Computed values

| Crystal | Symmetry | Case | Theory | Remark | Result |
|---|---|---|---|---|---|
| gas-phase ion-pair formation e⁻ + Ta(O)Me3 → Ta(O)Me2⁺ + CH3⁻ + e⁻ | - | - | B2GP-PLYP-D3(BJ)//ωB97X-D3(BJ) | not checked against measurements | thermodynamic threshold energy at 0 K 10.72 eV |
| clean Cu(111) surface | - | tetrakis(dimethylamido)hafnium adsorbed on a full inhibitor layer of (dimethylamino)dimethyl(octyl)silane (bound by SiMe2(nOct)(NMe2) → SiC12H28N* + ½ H2; 1.3 per nm²), 1.48 nm² of surface per supercell | r²SCAN+rVV10 | not checked against measurements | molecular adsorption energy (negative if bound) -0.75 eV |
| clean W(110) surface | - | tetrakis(dimethylamido)hafnium adsorbed on a full inhibitor layer of hexanethiol (bound by HexSH → C6H13S* + ½ H2; 6.1 per nm²), 10 Pa gas pressure, 1.48 nm² cell | transition-state theory on optB88-vdW//r²SCAN+rVV10 | not checked against measurements; with estimated vibrations | lg θ$_{eq}$ for molecular adsorption at 250 °C, with no reactions considered -10.6 |
| Al | Fm-3m | B-O pair (interstitial B and interstitial O), 108-site supercell, 4.42 Å apart, sharing no host neighbours, B beside 6 Al, O beside 4 Al | PBEsol on rescaled r²SCAN geometries | not checked against measurements; takes r2SCAN's k-mesh correction, which is too large for this functional | E$_b$ (positive if bound) -0.022 eV |
| perovskite BaTiO3 | - | (111) film clamped to the lattice of SrRuO3, space group R3m, pseudocubic axes a ≤ b ≤ c | r²SCAN+rVV10 | not checked against measurements | a-axis lattice constant 3.957 angstrom; cell parameter along the b axis 3.957 angstrom; lattice parameter c 3.957 angstrom; unit-cell volume per formula unit (V/Z) 61.89 Å^3; mean angle subtended at a shared anion by adjacent octahedral cations 173.7 degrees; max(abs(α − 90°), abs(β − 90°), abs(γ − 90°)) 1.4 degrees |
| gas-phase reaction Ni(EtCp)2 → NiH(EtCp) + cyclo[C(CHCH3)CHCHCHCH] | - | - | RPBE//ωB97M-V | the same calculation in ωB97M-V missed its lab check on main-group barriers; the saddle lies below the separated products; a bond opens before this saddle, over an unknown barrier | ΔH‡ at 298 K for one step 181.1 kJ/mol |
| undercoordinated Si atom with three Si neighbours near the interface of a HfO$_2$/SiO$_2$ stack on Si(001) | - | 0.6 Å into the Si from interface 4, the lower (001) face of Si against SiO2, total charge 0, reaction: Si-H + H2O → Si-OH + H2 | HISS + transition-state theory with a kT/h prefactor | one path at one site in one model; an end point may not be fully relaxed; more than one step, with one saddle converged; the products have a lower arrangement; not checked against measurements | log10 k$_r$ (s⁻¹, ZPE-corrected, T = 125 °C) -11.1; log10 k$_r$ (s⁻¹, ZPE-corrected, T = 400 °C) -1.1 |
| diamond-cubic Ge | Fd-3m | V on Ge's site, charge -1, 2 unpaired electrons, no free-carrier scattering, 1e20 defects/cm³ | PBEsol (partly with r²SCAN force constants) + T-matrix and Boltzmann transport | the same calculation in r2SCAN missed its lab check on dopants that give free carriers; leaves out scattering by the defect's spin or reorientation; from a small supercell, whose images affect the defect strongly; the host's gap nearly or wholly closes in this functional | decrease in the lattice contribution to the thermal conductivity at 300 K 40 %; increase in thermal resistivity at 300 K 13 m K/kW |
| an O vacancy in amorphous Ga-Zn oxide (Ga:Zn = 1:5) | - | mean over sites | HSE06 (relaxed in HSE06) + transition-state theory with r²SCAN prefactors | a learned potential made the glass; not checked against measurements; in r2SCAN it would probably ionise first at most sites; a larger cell would probably lower r2SCAN's barrier at most sites | log10(k/s⁻¹) for the lowest-barrier vacancy jump at 100 °C, q = 0 -8.9; log10(k/s⁻¹) for the lowest-barrier vacancy jump at 250 °C, q = 0 -2.4; log10(k/s⁻¹) for the lowest-barrier vacancy jump at 400 °C, q = 0 1.2 |
| reaction Ru(PhEt)* + O* → Ru* + cyclo[C(CH2CH3)(O)CHCHCHCHCH]* on Ru(0001) | - | PhEt: ethylbenzene | r²SCAN+rVV10//rev-vdW-DF2 | the same calculation in rev-vdW-DF2 missed its lab check; only an estimate, as no saddle converged | E$_{act}$ vs. separately adsorbed reactants 2.18 eV |
| indium gallium oxide (amorphous, 1 In per 2 Ga) | - | 108 O atoms, no defects, quench #2 | r²SCAN with semicore states | such values missed their lab check; a learned potential made the glass | avg. ¹⁷O QCC magnitude (C_Q, all sites) 4.49 MHz; site-averaged magnitude of the ¹⁷O NMR quadrupolar coupling C_Q (82 sites with 3 metal atoms in the first coordination shell) 5.10 MHz; site-averaged magnitude of the ¹⁷O NMR quadrupolar coupling C_Q (24 sites with 4 metal atoms in the first coordination shell) 2.33 MHz |
| Ni substituting for Al at the coincidence interface of NiAl(110) with two sheets of graphene | - | substituting on the most open Al site, one antisite atom per 1.04 nm², matched at 9:20 surface cells, rotated by 30°, graphene strained by 0.8% and -1.2% | r²SCAN+rVV10 | not checked against measurements; an idealized interface, with no sites tried inside the graphene | segregation energy from substitutional solution in the NiAl bulk (negative when the solute is bound) 0.52 eV |
| ordinary In–O bond in the vicinity of the interface of amorphous HfO$_2$ on amorphous In$_3$GaZn$_2$O$_8$ | - | 2.3 Å into the amorphous In3GaZn2O8 from interface 1, total charge 0, reaction: among the atoms of In-O + HF, a step that breaks O-H and forms O-H | r²SCAN+rVV10 | one path at one site in one model; a more direct path may be much lower; not checked against measurements | forward energy barrier 1.51 eV; reverse reaction barrier 1.11 eV |
| an O vacancy with added 2 F near the interface of amorphous Al2O3 on amorphous InGaZnO4 | - | 1.4 Å into the amorphous Al2O3 from interface 2 | HISS | one site in one model; a nearby site is lower; a lower state of another sort isn't counted; a lower structure may be missing; not checked against measurements | total detachment energy of 2 F to free atoms, Fermi level at the valence band edge of amorphous InGaZnO$_4$ 3.35 eV; −ΔE for the capture of 2 free F atoms, E$_F$ at midgap of a-InGaZnO$_4$ 6.91 eV; energy released on binding 2 free F atoms, for E$_F$ = E$_{CBM}$ of amorphous InGaZnO$_4$ 10.46 eV |
| GaAs (gallium monoarsenide) | - | Cu at an interstitial site (Cu$_{\mathrm{i}}$), μ$_i$ = μ$_i$(pure element) for every species | r²SCAN with HSE06 band edges | a lower state may be missing; not checked against measurements | formation energy for E$_F$ in the middle of the band gap 1.68 eV; most stable charge state with the Fermi level at midgap 1 e |
| unsupported 6-cation-layer slab model of the brookite TiO$_2$ (100) surface | - | reference cell for hkl: 9.2 × 5.4 × 5.1 Å, adsorbate loading per face: 1 HCl per 28 Å² | PBEsol on r²SCAN+rVV10 geometries | not checked against measurements; sensitive to the arrangement of H | abs. face-to-face vacuum-level offset 0.01 eV |
| an O vacancy holding one H in amorphous In-Ga-Zn oxide (In:Ga:Zn = 2:1:3) | - | charge +1, with H bonded to Zn at 1.73 Å, In at 2.41 Å, and 2.80 Å from the nearest O | r²SCAN | a learned potential made the glass; this method's wavenumbers just missed their lab check | highest H vibrational frequency in the harmonic approximation 1070 cm^-1; net charge on H by Bader partitioning -0.48 e |
| ZnO (zinc monoxide) | - | complex formed by a Ga-for-Zn substitution and a Zn monovacancy (Ga$_{\mathrm{Zn}}$–V$_{\mathrm{Zn}}$), charge 0, spin 1/2, about C1 symmetry, nucleus: Ga with 4 O at 1.80 to 1.90 Å, part of the defect, 4.77 Å from the atom with the most spin | DD-PBE0 on HSE06 geometries | - | e²qQ/h for ⁶⁹Ga -21.7 MHz; Voronoi spin population of the atom 0.000 electrons |
| O3 adsorbed on diamond(100)-(2×1), with one H on each dimer atom | - | coverage 0.99 per nm², intact | r²SCAN+rVV10 | not checked against measurements; the gap nearly closes, so it's sensitive to the cell and method | adsorption energy (negative if bound) -0.43 eV |
| CO(ads) on clean Ta(110) | - | adsorbed without dissociation, 0.81/nm² | RPBE | the same calculation in r2SCAN+rVV10 missed its lab check | adsorption energy (negative if bound) -2.33 eV |
| pristine surface of amorphous InGaZnO$_4$ | - | N atom (bonded to 2 C, and to Zn of the surface) of intact adsorbed pyridine, at a coverage of 0.86/nm² | PBEsol ΔSCF on r²SCAN+rVV10 geometries | not checked against measurements; one small patch, and a learned potential made the glass | core-level N 1s binding-energy shift (relative to N bonded to 2 C in gaseous pyridine) 1.36 eV |
| polar orthorhombic ZrO$_2$ with Ti substituting for 6.25% of the cations | - | (001) growth plane, -1% biaxial strain, disorder represented by a single quasi-random Zr$_{30}$Ti$_2$O$_{64}$ supercell | r²SCAN+rVV10 | - | unit-cell volume per cation site 33.14 Å^3; mean polar displacement of the anions from their fluorite sites 0.294 angstrom; mean in-plane stress (tensile positive) -4.5 GPa |
| free pair of neutral nitrogen and rhenium atoms | - | energy: CM frame, scattering: classical, potential: repulsive part, state: lowest found | scalar-relativistic LDA | not checked against measurements | MTCS at 100 eV 2.60 Å²; MTCS at 300 eV 1.65 Å²; MTCS at 1000 eV 0.859 Å²; MTCS at 3000 eV 0.412 Å² |
| electron-induced dipolar dissociation of gaseous Zr(SH)$_3$ into Zr(SH)$_2$⁺ and SH⁻ | - | - | CCSD(T)//ωB97X-D3(BJ) | not checked against measurements | thermodynamic threshold energy at 0 K 8.61 eV |
| otherwise hydrogen-terminated Si(001) 2x1 surface | - | reaction CH3* + H* → CH4(g) (recombinative desorption) at facing atoms of two dimer rows (Ge-CH3 and Ge-H), slab model with a 2.36 nm² lateral cell | r²SCAN+rVV10 | this method missed its lab check on barriers; a state with two lone dangling bonds may have a lower, spin-polarized form | activation energy from the start of the reaction path 2.27 eV; reverse barrier from the adsorbed products 1.01 eV |
| amorphous In-Ga-Zn oxide (In:Ga:Zn = 2:1:1) | - | O atom (bonded to 2 In and 1 Ga at 1.84 to 2.17 Å), defect-free, quenched sample 7 | r²SCAN | such values missed their lab check; a learned potential made the glass; the sign means little, as η is near 1 | ¹⁷O quadrupolar coupling constant C_Q -4.65 MHz; asymmetry η$_Q$ of the quadrupole coupling tensor 0.93 |
| the gas-phase dissociation Hf(CH2Ph)Cl3 → Hf(CH2Ph)Cl2 + Cl | - | - | B2GP-PLYP-D3(BJ)//ωB97X-D3(BJ) | not checked against measurements | BDE at 0 K 5.15 eV |
| asymmetric GB with boundary planes ($\bar{1}$ 0 $\bar{2}$) and ($\bar{3}$ 0 $\bar{1}$) and misorientation angle 38° in C54-structured TiSi$_2$ | - | axes labelled so that a < b < c | r²SCAN + Landauer transport | this method missed its lab check on pure metals' clean boundaries; a form of nearly equal energy has another resistance | Sharvin-corrected specific resistance 2.12 fΩ m²; mean probability of electron backscattering into the ($\bar{1}$ 0 $\bar{2}$) grain for incidence from that grain 55.1 %; mean probability of electron backscattering into the ($\bar{3}$ 0 $\bar{1}$) grain for incidence from that grain 59.1 %; area-normalised Landauer conductance, G/A 0.2698 ×10¹⁵ S/m² |
| (100) surface of HfF$_4$ with one extra HfF$_4$ unit | - | reaction Hf* + 4 F* → HfF4(g) at the added Hf atom (originally bonded to 6 F), periodic surface cell, 1.52 nm² in area | ωB97M-V//r²SCAN+rVV10 | not checked against measurements | desorption energy of the volatile etch product 2.16 eV |
| TiCl$_4$ on clean MgO(100) | - | adsorbed without dissociation, 0.71/nm² | r²SCAN+rVV10 | a bond of the surface opens | adsorbate charge state from Bader charge analysis (net charge, electron gain negative) -0.54 e; E$_{vac}$(after adsorption) − E$_{vac}$(before adsorption) 1.04 eV |
| gas-phase electron-impact dissociative ionization RhF(OH) + e⁻ → F⁺ + Rh(OH) + 2e⁻ | - | - | CCSD(T)//ωB97X-D3(BJ) | not checked against measurements | thermodynamic threshold energy at 0 K 21.76 eV |
| indium zinc oxide (amorphous, 1 In per 1 Zn) | - | Zn atom (bonded to 4 O; 3.22 Å from the defect) at interstitial H (charge -1; as H on metal; nearest metals Zn at 1.7 Å, In at 1.9 Å, Zn at 2.5 Å, Zn at 3.2 Å and In at 3.3 Å) | HSE06 on r²SCAN geometries | such values missed their lab check; a learned potential made the glass; usually not the lowest form at this charge | ⁶⁷Zn quadrupolar coupling constant C_Q 32.0 MHz |